DFT results

MACE-MPA-0 (machine-learned potential) gives Al4P2AsSb (space group Cm) an elastic Debye temperature of 376.4 K.
DFT (PBEsol) predicts that Ga₂PAs (space group P-4m2) (with the lattice vectors of Al₂PAs) has an elastic Debye temperature of 375.8 K.
DFT (r2SCAN) gives HfNbC₂ (hafnium niobium carbide) (space group P4/mmm) an elastic Debye temperature of 654.6 K.
DFT (PBE) predicts that HfTiN₂ (hafnium titanium nitride) (space group Pmmn) has an elastic Debye temperature of 575.4 K.
DFT (PBE) predicts that AlBP₂ (space group P-4m2) has an elastic Debye temperature of 707.2 K.
DFT (PBEsol) gives BaSnHf2O6 (space group Pmm2) an elastic Debye temperature of 410.1 K.
DFT (PBE) gives Al₂AsSb (space group P-4m2) an elastic Debye temperature of 325.9 K.
DFT (PBEsol) predicts that LiSb (lithium antimonide) (space group P4/mmm) has an elastic Debye temperature of 205.0 K.
PET-MAD-S 1.6 (machine-learned potential) predicts that Al5InGa2Sb2As6 (space group Pm) has an elastic Debye temperature of 314.1 K.
DFT (PBEsol) gives HgZnS₂ (mercury zinc sulfide) (space group P6₃mc) an elastic Debye temperature of 227.7 K.
DFT (PBE) gives InAuSb₂ (indium gold antimonide) (space group R3m) an elastic Debye temperature of 75.54 K.
DFT (PBEsol) predicts that InBP₂ (space group P-4m2) has an elastic Debye temperature of 451.4 K.
DFT (r2SCAN) predicts that HfZrCN (space group P4/mmm) has an elastic Debye temperature of 634.9 K.
PBE+D3 gives 4H-SiC (space group P6₃mc) (initial symmetry P63mc) an elastic Debye temperature of 1153 K. In experiments on it, the Debye temperature is 1300 K (4H, 300 K).
DFT (PBEsol) predicts that wurtzite AlAs (space group P63mc) has an elastic Debye temperature of 374.6 K. Experimentally, AlAs (sphalerite, F-43m) has a Debye temperature of 417 K.
SevenNet-l3i5 (machine-learned potential) gives BaCuIrAs₂ (barium copper iridium arsenide) (space group I-4m2) an elastic Debye temperature of 190.5 K.
RPBE gives NiAg2In (space group P3m1) an elastic Debye temperature of 205.2 K.
DFT (PBEsol) predicts that SbB₃O₆ (space group C2) has an elastic Debye temperature of 446.5 K.
DFT (PBEsol) predicts that Ag₂AlGaSe₄ (silver aluminum gallium selenide) (space group I-4) has an elastic Debye temperature of 213.8 K.
optB88-vdW gives TaP (tantalum phosphide) (space group I4₁md) an elastic Debye temperature of 427.2 K.
DFT (PBE) predicts that HfZrN₂ (hafnium zirconium nitride) (space group P4/mmm) has an elastic Debye temperature of 557.1 K.
PET-OMAD-S (machine-learned potential) predicts that InGa3Al3Sb7 (space group Cm) has an elastic Debye temperature of 243.1 K.
rigid-ion Morse (force field) predicts that Ruddlesden–Popper Ba₃Sn₂O₇ has an elastic Debye temperature of 390.3 K.
DFT (PBEsol) predicts that YSc₂AlN₄ (yttrium scandium aluminum nitride) (space group P2/m) has an elastic Debye temperature of 786.6 K.
DFT (PBEsol) gives Al₂GaN₃ (aluminum gallium nitride) (space group P3m1) an elastic Debye temperature of 776.2 K.
DFT (PBEsol) predicts that L12 Ni₃Fe (space group Pm-3m) has an elastic Debye temperature of 521.0 K. Measurements on Ni3Fe (phase not stated) find a Debye temperature of 400 K (calorimetric, approximate value, specific heat).
DFT (PBEsol) gives Mn₃Pt intermetallic (space group Pm-3m) (remark: not the ground state) an elastic Debye temperature of 565.2 K.
PW91 predicts that SiGe (space group I-4m2) has an elastic Debye temperature of 442.8 K.
DFT (r2SCAN) gives Cd₄STe₃ (space group Pmm2) an elastic Debye temperature of 172.2 K.
DFT (PBEsol) gives H₄MnO₂Cl₂ (space group C2/m) (remark: not the ground state) an elastic Debye temperature of 236.7 K.
PET-OMAD-S (machine-learned potential) gives CuAl3 (space group Pm-3m) an elastic Debye temperature of 391.8 K.
DFT (PBE) gives Ag₂Cl (silver chloride) (space group P-3m1) an elastic Debye temperature of 165.1 K.